compound  space group  functional  enthalpy of mixing ΔH_mix from the F-43m end members LiVOsSn and LiVOsPb [meV atom⁻¹]
PbSn3Os4V4Li4  P-43m  HSE06  0.415